Calculated properties

rokühnite (H4FeO2Cl2), -1.5% uniaxial strain along [001] by r2SCAN (remark: doubtful: the run may have ended in a false, metastable or unconverged electronic or spin state) => largest spin moment on one atom 3.653 μB, energy relative to the unstrained cell 16.90 meV/atom, uniaxial stress, positive in tension 0.480 GPa
GdFe4Al8 (I4/mmm) by PBE+U => formation energy -0.42 eV/atom